Computed values

β-Si3N4(0001) surface, 7.3 Å thin film
functional: PBEsol+D3(BJ)
ionization energy: 5.82 eV

R-Nb2O5(1 0 0) surface, 12.9 Å thin film
functional: PBE
ionization energy: 5.85 eV
measured: Nb2O5 (phase not stated): ionisation energy = 7.79 eV

Bi5SbSeTe8, isolated sheet
functional: HSEsol
ionization energy: 5.70 eV

PbMgSeTe(11-20) surface (R3m, no. 160), 4.3 Å thin film
functional: PBE
ionization energy: 5.19 eV

GeSiP2 (Cm), sheet, 3 layers
functional: PBE+D3(BJ)
remark: doubtful
ionization energy: 4.84 eV

SiSn (F-43m), (110) surface, 10.6 Å film, hydrogen-capped
functional: PBE
ionization energy: 4.52 eV

CuCl, (110) film, about 9 Å thick, with Br for the outermost Cl
functional: PBE+D3(BJ)
ionization energy: 5.10 eV

LiCl (lithium chloride), film with its surfaces parallel to the (10-10) planes, thickness ≈ 14 Å, I substituted for the outermost Cl
functional: PBEsol
ionization energy: 5.71 eV